BN [#216], missing nitrogen atom (VN), charge +3, atom: B with 3 N at 1.46 Å, 1.9 Å from the defect / r²SCAN ΔSCF (remark: such values missed their lab check, which had only other elements) / B 1s BE shift due to initial-state effects, relative to the perfect lattice 2.60 eV